At the r2SCAN+rVV10 level, LaLuTe3 (Pnma) shows a theoretical least direct gap of 1.25 eV.
According to r2SCAN, PaFe4Ni8 (I4/mmm) has a largest atomic moment of 2.93 μB, a magnetisation of 1.08 T, a size of the spin polarisation at Fermi level of 50 % and a lead of parallel spins over the best other order of 41 meV per magnetic atom.